Calculated properties

Crystal & Space group & Functional & Local spin moment on Gd [μB] \\
\hline
gadolinium monosilicide (GdSi) & Pnma & DFT-r2SCAN & 7.23 \\
Ba$_2$GdInTe$_5$ & Cmc2$_1$ & optB86b-vdW & 6.90 \\
Gd(NO3)(OH)2 & P21 & PBE0 & 6.90 \\
F$_6$GdK$_3$ & P2$_1$/c & BEEF-vdW & 6.82 \\